First-principles data

## gaseous Te(NCO)2, name: bis(isocyanato)tellurium
G0W0@ωB97X-D3(BJ)//ωB97X-D3(BJ) results
remark: not checked against measurements
binding energy of occupied level 2, counted from the highest, with levels of like energy grouped: 11.4 eV
binding energy of occupied level 3, counted from the highest, with levels of like energy grouped: 12.5 eV
binding energy of occupied level 4, counted from the highest, with levels of like energy grouped: 14.6 eV
binding energy of occupied level 5, counted from the highest, with levels of like energy grouped: 16.3 eV
binding energy of occupied level 6, counted from the highest, with levels of like energy grouped: 17.2 eV
binding energy of occupied level 7, counted from the highest, with levels of like energy grouped: 17.9 eV